- NbWSn2S8 (Cm), ultrathin sheet, 1L: PBE+D3(BJ) computed band gap 0.00 eV
- ordered In0.25Ga0.75N (P3m1), Fe replacing Ga (site 3 of 3), substituted fraction x = 1/12: DFT-LDA net spin moment of the cell 5 μB, largest spin moment on one atom 3.886 μB
- ordered Cd0.5Zn0.5Cl2 (P2/m), ultrathin sheet, layer count 2: PBE+D3(BJ) ionization potential 7.84 eV
- NaAlSSe (R3m): DFT-LDA (remark: without LO-TO splitting) highest zone-center phonon frequency 411 cm⁻¹